{"formula": "Ir solute atom in the [001]-tilt Σ5 (310) symmetric grain boundary of bcc Mo", "case": "0.78 nm² per solute atom", "xc": "DFT (r2SCAN)", "remark": "not checked against measurements", "solute energy at the fracture surface, left in place after cleavage, relative to substitutional solution in bulk Mo (negative = segregates) [eV]": -1.13}
{"formula": "Na at the Mo(001)/TiN(001) coincidence interface", "case": "interfacial solute density of one atom per 0.79 nm², 8:9 surface cells in coincidence at 45°, TiN side strained by -0.7% and -0.7%", "xc": "DFT (r2SCAN)", "remark": "not checked against measurements; an idealized interface, with no sites tried inside the TiN", "ΔE_seg (free surface) for a solute moving from a bulk Mo substitutional site onto the Mo fracture surface, negative if bound [eV]": -4.15}
{"formula": "interfacial In in the Mo(110)/SiO2(0001) coincidence interface (crystalline SiO2, α-quartz structure, O-terminated)", "case": "interfacial solute density of one atom per 1.19 nm², 17:6 surface cells in coincidence at 4.7°, SiO2 side strained by -0.9% and -4.3%", "xc": "DFT (r2SCAN)", "remark": "not checked against measurements; an idealized interface, with no sites tried inside the SiO2; the partner has distorted; the conductor would break within itself first; the fracture surfaces are metastable; the bare oxygen-rich face may have a lower form", "ΔE_seg (free surface) for a solute moving from a bulk Mo substitutional site onto the Mo fracture surface, negative if bound [eV]": -3.77}